formula, case, theory, remark, result
elementary step HCHO* + * → HCO* + H* on Rh(111), -, harmonic transition-state theory on r2SCAN+rVV10//rev-vdW-DF2, the same calculation in rev-vdW-DF2 missed its lab check on barriers; the slab's lower magnetic state isn't used, log10 k_fwd (s⁻¹) at 200 °C 13.0; log10 k_fwd (s⁻¹) at 300 °C 13.1; log10 k_fwd (s⁻¹) at 400 °C 13.1; log10 of the backward rate constant in site⁻¹ s⁻¹ at 300 °C and unit coverages 6.7; common logarithm of the reaction probability per molecule striking the surface from the gas at 300 °C 0.0
"H loss from cyclo[C(CCH)CCHCHCH]* to the surface, giving cyclo[C(CCH)CCCHCH]* + H*, on Ir(211)", -, harmonic transition-state theory on optB88-vdW//rev-vdW-DF2, the same calculation in rev-vdW-DF2 missed its lab check on barriers, log10 k_fwd (s⁻¹) at 200 °C 2.9; log10 k_fwd (s⁻¹) at 300 °C 4.9; log10 k_fwd (s⁻¹) at 400 °C 6.3; log10 of the backward rate constant in site⁻¹ s⁻¹ at 300 °C and unit coverages 5.9
the reaction CH2N* → HCN* + H* on Ru(10-11), -, harmonic transition-state theory on r2SCAN+rVV10//rev-vdW-DF2, the same calculation in rev-vdW-DF2 missed its lab check on barriers, log10 k_fwd (s⁻¹) at 200 °C 10.3; log10 k_fwd (s⁻¹) at 300 °C 10.8; log10 k_fwd (s⁻¹) at 400 °C 11.1; log10 of the backward rate constant in site⁻¹ s⁻¹ at 300 °C and unit coverages 6.4
"H2(a) → 2 H(a), TiN(100), N/Ti termination", -, harmonic transition-state theory on RPBE//rev-vdW-DF2, -, log10 k_fwd (s⁻¹) at 200 °C 2.1; log10 k_fwd (s⁻¹) at 300 °C 3.7; log10 k_fwd (s⁻¹) at 400 °C 4.8; log10 of the backward rate constant in site⁻¹ s⁻¹ at 300 °C and unit coverages 8.9; common logarithm of the reaction probability per molecule striking the surface from the gas at 300 °C -11.2
fragmentation of surface-bound Al(CH3CH(CH2)CH3)3Cl into Al(CH3CH(CH2)CH3)2Cl and CH3CH(CH2)CH3 adsorbates on the aluminum-terminated (110) face of Al3Ta, -, harmonic transition-state theory on optB88-vdW//rev-vdW-DF2, "the same calculation in rev-vdW-DF2 missed its lab check on barriers; an earlier saddle may be higher; only an estimate, as no saddle converged; further bonds break past the saddle", log10 k_fwd (s⁻¹) at 200 °C 8.3; log10 k_fwd (s⁻¹) at 300 °C 9.1; log10 k_fwd (s⁻¹) at 400 °C 9.7
reaction MoCp(CO)2* → MoCp(CO)* + CO* on Mo(111), -, harmonic transition-state theory on rev-vdW-DF2, this method missed its lab check on barriers; the saddle has no imaginary mode on a rigid slab, log10 k_fwd (s⁻¹) at 200 °C 10.4; log10 k_fwd (s⁻¹) at 300 °C 11.0; log10 k_fwd (s⁻¹) at 400 °C 11.4; log10 of the backward rate constant in site⁻¹ s⁻¹ at 300 °C and unit coverages 9.1
reaction RuF5* + AlH2* → RuF4* + AlH2F* on the Al-terminated RuAl(100) surface, -, harmonic transition-state theory on rev-vdW-DF2, this method missed its lab check on barriers, base-10 logarithm of the per-site forward rate constant in s⁻¹ at 200 °C and unit coverages 4.0; base-10 logarithm of the per-site forward rate constant in s⁻¹ at 300 °C and unit coverages 5.7; base-10 logarithm of the per-site forward rate constant in s⁻¹ at 400 °C and unit coverages 6.8; log10 of the backward rate constant in site⁻¹ s⁻¹ at 300 °C and unit coverages -12.8
CH3CH* → CH2CH* + H* on the Si-terminated (10-11) surface of hexagonal MoSi2, -, harmonic transition-state theory on RPBE//rev-vdW-DF2, -, log10 k_fwd (s⁻¹) at 200 °C 1.0; log10 k_fwd (s⁻¹) at 300 °C 3.0; log10 k_fwd (s⁻¹) at 400 °C 4.5; log10 of the backward rate constant in site⁻¹ s⁻¹ at 300 °C and unit coverages 6.1
dissociation of adsorbed CH2 into adsorbed CH and H on Ni/Si-terminated NiSi(010) (b < a < c setting), -, harmonic transition-state theory on RPBE//rev-vdW-DF2, -, log10 k_fwd (s⁻¹) at 200 °C 4.4; log10 k_fwd (s⁻¹) at 300 °C 5.9; log10 k_fwd (s⁻¹) at 400 °C 7.0; log10 of the backward rate constant in site⁻¹ s⁻¹ at 300 °C and unit coverages 7.7
reaction Ir(acac)(CO)* → Ir(CO)* + acac* on Si-terminated IrSi(011) (axes b < a < c), acac: acetylacetonate, harmonic transition-state theory on rev-vdW-DF2, "this method missed its lab check on barriers; the barrier may be far too high, as the path may not begin at the reactant's lowest pose", log10 k_fwd (s⁻¹) at 200 °C -2.0; log10 k_fwd (s⁻¹) at 300 °C 0.9; log10 k_fwd (s⁻¹) at 400 °C 2.9; log10 of the backward rate constant in site⁻¹ s⁻¹ at 300 °C and unit coverages 2.6
the reaction Hdmap* → dmap* + H* on Si-terminated NiSi2(111), "Hdmap: 1-dimethylamino-2-propanol, dmap: 1-dimethylamino-2-propoxide", harmonic transition-state theory on rev-vdW-DF2, this method missed its lab check on barriers, log10 k_fwd (s⁻¹) at 200 °C 8.4; log10 k_fwd (s⁻¹) at 300 °C 9.0; log10 k_fwd (s⁻¹) at 400 °C 9.4; log10 of the backward rate constant in site⁻¹ s⁻¹ at 300 °C and unit coverages -0.5; common logarithm of the reaction probability per molecule striking the surface from the gas at 300 °C -0.5
"H-loss step SiH3* → SiH2* + H* on the ScSi(010) slab (Sc/Si-terminated, bulk cell edges c < a < b)", -, harmonic transition-state theory on rev-vdW-DF2, this method missed its lab check on barriers, log10 k_fwd (s⁻¹) at 200 °C 10.7; log10 k_fwd (s⁻¹) at 300 °C 10.9; log10 k_fwd (s⁻¹) at 400 °C 11.1
dissociation of cyclo[C(CH2CH3)(SiI3)CHCHCHCH]* into cyclo[C(CH2CH3)(SiI2)CHCHCHCH]* and I* on the Ru/Si-terminated (110) slab of CsCl-type RuSi, -, harmonic transition-state theory on rev-vdW-DF2, this method missed its lab check on barriers, log10 k_fwd (s⁻¹) at 200 °C 8.6; log10 k_fwd (s⁻¹) at 300 °C 9.3; log10 k_fwd (s⁻¹) at 400 °C 9.8; log10 of the backward rate constant in site⁻¹ s⁻¹ at 300 °C and unit coverages -9.1; common logarithm of the reaction probability per molecule striking the surface from the gas at 300 °C 0.0
bond-breaking step that turns adsorbed Al(CH3)2ClF into adsorbed Al(CH3)2F plus chlorine adatom on Al/Ir-terminated IrAl(110), -, harmonic transition-state theory on RPBE//rev-vdW-DF2, "only an estimate, as no saddle converged", log10 k_fwd (s⁻¹) at 200 °C 6.7; log10 k_fwd (s⁻¹) at 300 °C 7.8; log10 k_fwd (s⁻¹) at 400 °C 8.5; log10 of the backward rate constant in site⁻¹ s⁻¹ at 300 °C and unit coverages 3.1
bond-breaking step that turns adsorbed AlClF2 into adsorbed AlClF plus fluorine adatom on Al/Rh-terminated RhAl(110), -, harmonic transition-state theory on RPBE//rev-vdW-DF2, -, log10 k_fwd (s⁻¹) at 200 °C 7.9; log10 k_fwd (s⁻¹) at 300 °C 8.8; log10 k_fwd (s⁻¹) at 400 °C 9.4; log10 of the backward rate constant in site⁻¹ s⁻¹ at 300 °C and unit coverages 11.1; common logarithm of the reaction probability per molecule striking the surface from the gas at 300 °C 0.0
the reaction CCCH2CH(O)O* + O* → CCCHCH(O)O* + OH* on W(110), -, harmonic transition-state theory on optB88-vdW//rev-vdW-DF2, the same calculation in rev-vdW-DF2 missed its lab check on barriers, base-10 logarithm of the per-site forward rate constant in s⁻¹ at 200 °C and unit coverages -9.4; base-10 logarithm of the per-site forward rate constant in s⁻¹ at 300 °C and unit coverages -5.5; base-10 logarithm of the per-site forward rate constant in s⁻¹ at 400 °C and unit coverages -2.7; log10 of the backward rate constant in site⁻¹ s⁻¹ at 300 °C and unit coverages 7.3